Calculated properties

Task: estimate the hybrid DFT (HSE06) result for Na4H2O in Pbam, no. 55.
Answer: computed energy gap 3.51 eV

Task: estimate the DFT (r2SCAN) result for Sr2ScPt4Ge3 in P-4m2.
Answer: total DOS at the Fermi energy calculated with SOC 0.45 per eV per atom

Q: What does r2SCAN+rVV10 give for Tl3Ce2CrSe6 (thallium cerium chromium selenide) in C2/m, no. 12?
A: The Cr 3d orbital occupancy per atom is 4.6, the chromium 3d band centre (filled states only, Fermi level at zero) is -2.78 eV, the Se 4p orbital occupancy per atom is 4.6 and the selenium 4p band centre (filled states only, Fermi level at zero) is -2.89 eV.

Task: estimate the DFT (r2SCAN) result for Na2TlAgF6 in R3.
Answer: conduction-band density-of-states effective mass 0.62 m0, effective DOS Nc (T = 300 K) 1.2e+19 cm⁻³, splitting between the lowest and second-lowest conduction bands 4.14 eV, hole mass 15 m0, valence band DOS mass 29 m0 and effective valence band density of states (300 K) 3.9e+21 cm⁻³

Q: What does DFT (r2SCAN) give for Fe2Co5Pt5 intermetallic in C2/m, no. 12?
A: The cell volume per atom is 13.2 Å³ per atom.

Q: What does hybrid DFT (HSE06) give for Cs2CO3 in P21/c?
A: The computed smallest direct gap is 5.10 eV and the computed E_gap with SO coupling is 5.08 eV.

Q: What does r2SCAN+rVV10 give for the 121Sb Mössbauer resonance in Mn3SbTe3 in P63/m, no. 176?
A: The Sb Mössbauer isomer shift with respect to InSb is -1.90 mm/s and the quadrupole coupling eQV_zz at the Sb site is 0.22 mm/s.

Task: estimate the r2SCAN+rVV10 result for AuAsAt in P-1, no. 2.
Answer: CBM effective mass 0.43 m0

Q: What does DFT (r2SCAN) give for Mg3RhPd2Ga3 intermetallic in P-62m, no. 189?
A: The L* value is 82, the CIE 1976 a* coordinate is 0.00, the b* (CIELAB color) is 9 and the metric chroma C*ab is 9.

Q: What does r2SCAN+U give for MnTaO4 (manganese tantalum oxide) in C2/m, no. 12?
A: The cell volume per atom is 12.8 Å³ per atom.

Task: estimate the r2SCAN+rVV10 result for CsK2MoS4 (cesium potassium molybdenum sulfide) in Fmm2, no. 42.
Answer: ΔE to next VB (same spin) 0.00 eV

Q: What does DFT (r2SCAN) give for ordered Mg0.5Cd0.5Ag in Fm-3m, no. 225?
A: The ΔEf is -0.15 eV/atom.

Q: What does r2SCAN+rVV10 give for Na2Sn3Te6 in C2/m?
A: The interband ε2 averaged over 800–2500 nm is 1.7.

Q: What does r2SCAN+rVV10 give for In4Se (indium selenide) in I4/m, no. 87?
A: The Bader partial charge averaged over In sites is 0.24 e and the Bader partial charge averaged over Se sites is -0.95 e.

Task: estimate the r2SCAN+rVV10 shifted to the HSE06 gap result for SrMgAsI in R-3m, no. 166.
Answer: static index of refraction (electronic only) 2.34, electronic dielectric constant 5.50, refractive index at a wavelength of 589 nm 2.53, long-wavelength Δn 0.019, Δn at 589 nm 0.048 and threshold energy for direct absorption of 1 per micrometer 3.12 eV

Task: estimate the hybrid DFT (HSE06) result for Ba8Sb5Cl in I-4, no. 82.
Answer: computed energy gap 1.43 eV